Simulation summary

| Crystal | System | Method | Remark | Bond distance R(I–Si) [Å] | Length of the I-Si bond to the substrate [Å] | Vertical distance above the highest heavy atom of the adsorbate-free surface [Å] |
|---|---|---|---|---|---|---|
| clean β-Si3N4(0001) surface | I atom (in H2ISi; bonded to Si, and to Si of the surface) of reacted SiH2I2 (split into H2ISi (on N and Si) and I (on Si)), coverage 0.67 per nm² | r²SCAN+rVV10 | the surface is metastable, as it has a lower form; other products may be lower | 2.52 | 2.68 | 2.2 |